Computed values

| Compound | Space group | System | Theory | Remark | Result |
|---|---|---|---|---|---|
| diamond(100)-(2×1), with one H on each dimer atom, after replacing 11.9 H per nm² by F | - | removal of one surface atom as CF2(g), 1.01 nm² cell | rev-vdW-DF2//r²SCAN+rVV10 | not checked against measurements; an upper bound | energy cost of removal at the easiest site found, with any ligands abstracted from the surface 7.83 eV |
| α-cristobalite SiO$_2$(101) with a single-silanol density of 4.9 × 10^14 cm⁻² | - | etch step (*CH2)2(*O)SiF + H(g) → (*CH2)(*O)SiHF + *CH2• (H• breaking the Si-C back bond, from the Si side; CH2 in place of two of the site's O neighbours), 1.63 nm² cell | r²SCAN+rVV10 | this method missed its lab check on barriers; semilocal DFT tends to lower or remove radicals' barriers | activation energy E$_a$, referenced to the adsorbed state 0.65 eV; overall energy barrier (largest energy rise from any state to any later state) 0.65 eV |
| Cu diffusion along the coincidence interface of Ru(0001) with TiN(001) | - | matched at 16:11 surface cells, rotated by 4.3°, TiN strained by 3.1% and -0.2% | r²SCAN | this method missed its lab check; an idealized interface | E$_m$(Cu_Ru–V_Ru) along [2$\bar{1}$$\bar{1}$0] 2.84 eV; E$_m$(Cu_Ru–V_Ru) along [01$\bar{1}$0] 2.84 eV |
| Co(CO)$_3$(NO)(ads) → Co(CO)$_2$(NO)(ads) + CO(ads) on Co(0001) | - | - | RPBE//rev-vdW-DF2 | this method puts whole depositions too far uphill; a ligand is bound by another atom than usual | reaction energy with each species adsorbed separately -0.13 eV |
| clean Ge(001) 2×1 | - | neutral N atom on Ge's site, 1.28 nm² cell | r²SCAN+rVV10 | includes a rearrangement of the surface | mean host–N bond length for substitutional N in the third atomic layer between the dimer rows 1.96 Å |
| bare TiN(100) | - | B atom (in BH2; bonded to 2 H, and to N and Ti of the surface) of the adsorbed product of the step BH3 → BH2* + H*, coverage 0.86 per nm² | r²SCAN+rVV10 | the product may have lower forms | shortest B–H bond length 1.21 Å; max. B-H bond distance 1.24 Å; B–N bond length to the surface 1.45 Å; B–Ti bond length to the surface 2.50 Å; z − z(top heavy atom of the adsorbate-free surface) 1.4 Å |
| gallium zinc oxide (amorphous, 5 Ga per 1 Zn) | - | Ga atom (bonded to 4 O; 3.70 Å from the defect) at an O vacancy holding one H (charge -1; as H on metal; the missing O was bonded to 2 Ga and 1 Zn; nearest metals Ga at 1.4 Å, Ga at 1.8 Å, Zn at 2.8 Å, Ga at 3.2 Å and Ga at 3.3 Å) | r²SCAN | such values missed their lab check; a learned potential made the glass; metals trap two of the electrons | nuclear quadrupole coupling constant C_Q of ⁷¹Ga 24.9 MHz; asymmetry parameter η of the electric field gradient tensor 0.46 |
| one P atom on free-standing monolayer 1H-WS2 with one S vacancy in the upper face | - | - | rev-vdW-DF2 on r²SCAN+rVV10 geometries | r2SCAN+rVV10 missed the one such barrier measured; bonds of the sheet break open; new bonds form within the sheet; a lower path may be missing; partly strain, at r2SCAN+rVV10's lattice constant | energy of the membrane-crossing transition state relative to the separated atom and sheet 1.95 eV; transmission transition-state energy referenced to the adsorbed atom on the undefected layer 2.71 eV |
| 4H-SiC | - | As substituting for Si complexed with H at an interstitial site (As$_{Si}$–H$_{i}$), on the quasi-cubic site of Si, net spin 1 μB at charge +1 and 0 μB at charge 0, in a metastable form at charge +1 | r²SCAN | one charge is never the lowest (negative U) | configuration coordinate displacement ΔQ for the +1/0 transition 0.96 amu^½ Å; maximum atomic displacement between charge states +1 and 0 0.16 Å |
| threefold-coordinated C atom (Si_3≡C•) near the interface of SiO$_2$ on polar 4H-SiC faces | - | 0.8 Å into the 4H-SiC from interface 2, the C face, (000-1), of 4H-SiC against SiO2, total charge +1, reaction: among the atoms of C-H + H on an anion, a step that breaks O-H and forms C-H | r²SCAN + transition-state theory with a kT/h prefactor | one path at one site in one model; a more direct path may be much lower; the reactants have a lower arrangement; the same calculation in HSE06 missed its lab check | log₁₀ of the forward reaction rate (s⁻¹) including zero-point energy at 125 °C -3.0; log₁₀ of the forward reaction rate (s⁻¹) including zero-point energy at 400 °C 3.8 |
| gaseous Ta(CH2SiMe3)Cl4 | - | name: tetrachloro(trimethylsilylmethyl)tantalum | binary-encounter-Bethe (BEB) theory on G0W0 levels//ωB97X-D3(BJ) | not checked against measurements | total electron ionization cross section at 100 eV 32.7 Å²; total electron ionization cross section at 200 eV 25.2 Å²; total electron ionization cross section at 500 eV 14.4 Å²; total electron ionization cross section at 1000 eV 8.66 Å² |
| VN | P$\bar{6}$m2 | vacancy-mediated Ga diffusion, on V's site, paired with a vacancy of V | RPBE on r²SCAN geometries | not checked against measurements; a structure wasn't relaxed in its final electronic state | solute–vacancy binding energy (positive = attractive) 0.53 eV |
| β-phase Si$_3$N$_4$ (0001) surface functionalized with fluorine at 6.0 atoms/nm² and NH at 6.0 groups/nm² | - | etch step (*N)2SiF2 + CHF3(g) → (*N)SiF3 + *N(CHF2) (CHF3 breaking the Si-N back bond; once the site has reacted with 1 HF; the site also has a dative bond to *NH2), 1.50 nm² cell | transition-state theory on RPBE//r²SCAN+rVV10 | r2SCAN+rVV10 missed its lab check on barriers | log10 of the elementary-step rate per free surface site in s⁻¹ from the gas at p = 1 Torr and T = 25 °C -53.6; log10 of the elementary-step rate per free surface site in s⁻¹ from the gas at p = 1 Torr and T = 250 °C -30.1; log10 of the elementary-step rate per free surface site in s⁻¹ from the gas at p = 1 Torr and T = 600 °C -17.4 |
| Ge–Ge bond scission in GeH(GeH$_3$)$_2$-GeH$_3$ (Ge cluster model) by aqueous OH⁻ in the presence of N(CH$_3$)$_4$⁺ | - | 3 further explicit waters, etchant at 1 mol/L, its parts already together, direct path with no adduct | ωB97M-V/SMD//B3LYP-D4 | this method missed its lab check; ωB97M-V's barriers for Ge and SiGe are far above those from measured etch rates | activation free energy at 25 °C (largest rise from the reactants or any earlier minimum) 103.8 kJ mol⁻¹; log10 k (Eyring, per bond, k in s⁻¹, 25 °C, 1 M preassociated etchant) -5.4 |
| GaAs | F$\bar{4}$3m | Ga on As's site at the As core of the perfect 60° dislocation, Burgers vector 1/2⟨110⟩, line along ⟨110⟩, glide plane (111), core structure: glide set, with a 5/7 ring and a single period, one defect per 16.0 Å of line | r²SCAN | this method missed its lab check in Si | E$_b$ to the dislocation (E$_b$ > 0 attractive), E$_F$ at midgap, q$_{core}$ = 0, q$_{bulk}$ = -1 1.96 eV; dislocation binding energy of the defect with charge +1, positive if attractive 2.62 eV; dislocation binding energy of the defect with charge 0, positive if attractive 2.23 eV |
| the gas-phase ligand exchange ReCl5 + Zn(C2H5)2 → Re(C2H5)Cl4 + Zn(C2H5)Cl | - | - | PBE0-D3(BJ)//ωB97X-D3(BJ) (ωB97X-V for some structures) | not checked against measurements; strong spin-orbit coupling is left out | enthalpy change of the reaction at 298 K -117.3 kJ mol⁻¹ |
| monoclinic HfO$_2$ | - | Ba substituting for Hf complexed with Sn substituting for Hf (Ba$_{Hf}$–Sn$_{Hf}$), charge -2, atom: Sn with 6 O at 1.95 to 2.17 Å, part of the defect | PBEsol ΔSCF on r²SCAN geometries | such values missed their lab check, which had only other elements | Sn 3d XPS chemical shift vs. Sn on the Hf site (q = 0) -0.46 eV |
| reaction Rh(C2H4)(acac)* → Rh(acac)* + C2H4* on Rh(100) | - | acac: acetylacetonate | optB88-vdW//rev-vdW-DF2 | the same calculation in rev-vdW-DF2 missed its lab check | reaction barrier measured from the adsorbed reactant 0.61 eV |
| bare zinc-blende ZnS(110) | - | etch step (*F)(*S)(*SH)ZnF → the surface without it + ZnF2(g) (ZnF2 leaving; once the site has reacted with 2 HF), 1.22 nm² cell | ωB97M-V//r²SCAN+rVV10 | not checked against measurements | energy change of reaction through to fully separated products 1.55 eV |
| the aqueous cleavage of the Ge-Ge bond of GeH(GeH3)(OH)-GeH3 (a cluster model of germanium) by acid hydrolysis with H3O⁺ | - | 3 further explicit waters, etchant at 1 mol/L, direct path with no adduct | r²SCAN-D4/SMD//B3LYP-D4 | this method missed its lab check; the change with temperature is unreliable; probably too high, as the hydronium must stay beside the bond; ωB97M-V's barriers for Ge and SiGe are far above those from measured etch rates | log10 of the Eyring rate constant per bond (s⁻¹) at 80 °C and 1 M etchant -13.2; log10 of the Eyring rate constant per bond (s⁻¹) at 160 °C and 1 M etchant -10.2 |
| isolated slab with 6 metal-atom layers built from bulk ferroelectric Pca21 ZrO$_2$ in the (010) orientation | - | polar axis c, 2×1 cell, bare, doped with 2 N for O and 1 O vacancy per 54 Å² cell, dopants in the outermost cation layer | one-shot HSE06 on r²SCAN+rVV10 orbitals and geometries | the same calculation in r2SCAN+rVV10 missed its lab check; includes a rearrangement of a face with the dopants in the middle | segregation energy (mid-slab reference, negative values favourable) -0.041 eV per N |
| amorphous In-Ga-Zn-O (In:Ga:Zn = 2:1:2) | - | O atom (neighbours Ga at 1.89 Å (which has 4 O), Zn at 1.97 Å (4 O), Zn at 2.01 Å (4 O), In at 2.25 Å (6 O); 3.89 Å from the defect) at an O vacancy (charge +2; the missing O was bonded to 1 In, 1 Ga and 1 Zn; nearest metals Zn at 2.7 Å, Zn at 2.7 Å, Ga at 2.8 Å, In at 3.1 Å and Ga at 3.6 Å) | r²SCAN | such values missed their lab check; a learned potential made the glass; includes a lasting rearrangement of the glass; the sign means little, as η is near 1 | ¹⁷O quadrupolar coupling constant C_Q 1.71 MHz; asymmetry parameter η of the electric field gradient tensor 1 |
| Si3N4 on the polar faces of Al0.25Ga0.75N | - | N dangling bond (backed by two Si) (charge -1; 3.5 Å into the amorphous Si3N4 from the interface at the N face (000-1) of Al0.25Ga0.75N; nearest its centre are N at 0.0 Å, Si at 1.6 Å and Si at 1.7 Å) in a stack | PBEsol on HSE06 geometries | atoms' shifts narrowly missed their lab check; one small model of the interface | initial-state shift in the 1s binding energy of one nitrogen atom caused by the defect centered 3.3 Å away -0.46 eV; initial-state shift in the 2p binding energy of one silicon atom caused by the defect centered 3.3 Å away -0.52 eV |
| Mo(N(CH3)2)4 adsorbed on Mo(321) precovered with 10.8 NH per nm² | - | 1.67 nm² cell | RPBE//rev-vdW-DF2 | the same calculation in rev-vdW-DF2 missed its lab check on clean surfaces; an adsorbed state may be short-lived; it binds differently on the clean surface | change in adsorption energy relative to the clean surface (positive = weaker binding) 1.32 eV |
| TS2 for cleavage of the Si–N bond of SiF$_3$–N(SiH$_3$)$_2$ (silicon nitride cluster model) by aqueous H$_3$PO$_4$ | - | 4 further explicit waters, etchant at 1 mol/L, associative path; at this point: H transfer | B3LYP-D4/C-PCM | - | distance between the central Si and the leaving N 1.814 Å; absolute value of the imaginary frequency 996 1/cm |
| hexagonal La2O3 | P-3m1 | Sb on La's site, charge +1, spin 1/2, about C3v symmetry, nucleus: O with 4 La at 2.35 to 2.48 Å, 3.99 Å from the atom with the most spin | r²SCAN on HSE06 geometries | this charge is never the stable one | oxygen-17 quadrupole coupling constant (QCC) -0.52 MHz; ∫(ρ↑ − ρ↓) dV over the atom's Voronoi cell 0.012 electrons |
| gas-phase dissociative ionization e⁻ + Mo(NMe2)4 → Mo(NMe2)3 + NMe2⁺ (rearranged) + 2 e⁻ | - | - | ωB97M-V//ωB97X-D3(BJ) | not checked against measurements | thermodynamic threshold energy at 0 K 8.72 eV |
| InGaZnO$_4$ in a low-density amorphous state at 5.53 g/cm³ | - | O atom (bonded to 2 Ga and 1 Zn; 2.48 Å from the defect) at an O vacancy with one H 4.3 Å away (charge +1; as H on metal; the missing O was bonded to 3 Ga and 1 Zn; the metals nearest to the vacant site are Ga at 2.1 Å, Zn at 2.2 Å, Ga at 2.4 Å, Ga at 2.5 Å and Ga at 3.1 Å) | r²SCAN | such values missed their lab check; a learned potential made the glass; the structure isn't a minimum in HSE06 | ¹⁷O quadrupolar coupling constant C_Q 5.45 MHz; asymmetry parameter η of the electric field gradient tensor 0.56 |
| Si0.5Ge0.5(100)-(2×1), with one H on each dimer atom | - | band of the antisymmetric deformation of CH3 bonded to C (mixed with the scissor of CH2 bonded to C and N; antisymmetric deformation of CH3 bonded to N; 8 modes per cell) at the reacting site after the step Si-H* + Hf(NEtMe)4 → Si-Hf(NEtMe)3* + HNEtMe, 1.2 nm² cell | GGA-PBEsol | not checked against measurements; one random arrangement of the alloy; the product may have lower forms; rough, from few k-points | infrared intensity per cell, sum of the two in-plane polarizations 110 km/mol |
| F elimination from adsorbed SiClF$_3$ to adsorbed SiClF$_2$ on Si-terminated ZrSi$_2$(021) (lattice axes c < a < b) | - | - | harmonic transition-state theory on RPBE//rev-vdW-DF2 | the saddle is mainly another motion than the bond's breaking | log10(k$_{rev}$/s⁻¹) at 300 °C, per site at unit coverages 3.1; log10 of the reaction probability per gas-surface collision at 300 °C -10.7 |
| La/Na co-substituted Sr$_4$Ti$_3$O$_{10}$ (Ruddlesden-Popper phase, 2 La and 2 Na replacing Sr in 2 f.u.) | - | lowest arrangement found, stress-free, space group Pc, the ideal Ruddlesden-Popper cell's axes a ≤ b | GGA-PBEsol | the same calculation in r2SCAN+rVV10 missed its lab check; the Ruddlesden-Popper cell can't hold tilts that may lower it; the cell is polar, so this may be a frozen ferroelectric's response; its symmetry isn't settled | ω$_{soft}$ (E ∥ a) 80 1/cm; soft-mode frequency along the b axis 80 1/cm; soft phonon frequency for polarization along c 182 1/cm; soft-mode fraction of the ionic dielectric constant along a 0.17; relative weight of the soft mode in the phonon part of the permittivity (E ∥ b) 0.17; fractional soft-mode contribution to ε$_{ion}$ along c 0.11 |
| intermediate formed when GaF$_3$ undergoes gas-phase ligand exchange with SnCl$_4$ to yield GaClF$_2$ and SnCl$_3$F | - | singlet, with both the old and the new bonds | PW6B95-D3(BJ)//ωB97X-D3(BJ) | not checked against measurements | enthalpy change from the free reactants at 298 K -72.6 kJ mol⁻¹ |